First-principles data

Task: estimate the rev-vdW-DF2 result for HfI4 on Si-terminated HfSi(210) (b < c < a setting).
Answer: shortest Hf–Si bond length between adsorbate and surface 2.57 Å, shortest adsorbate-surface Hf-Hf bond length 3.15 Å, shortest I–Hf bond length between adsorbate and surface 2.97 Å and longest intra-adsorbate Hf-I bond length 3.04 Å